Computed values

According to a calculation of effective masses (r2SCAN on HSE06's structure, without spin-orbit coupling), tetragonal C1 N2 Zn1 in I4̄m2 has an energy separation between the highest and second-highest valence bands at the VBM k-point of 0.00 eV.
At the DFT-r2SCAN level, Pb4Al2O7 in P-3 shows an energy separation between the highest and second-highest valence bands at the VBM k-point of 0.87 eV.